First-principles data

r2SCAN+U run on copper(II) oxide (#221) finished: bulk modulus B = 183 GPa
r2SCAN run on TiCa2O3 (#71) finished: bulk modulus B = 120 GPa
r2SCAN+rVV10 run on Rb2OHI (#99) finished: bulk modulus B = 14 GPa
r2SCAN+U run on ReMoO6 (#225) finished: bulk modulus B = 248 GPa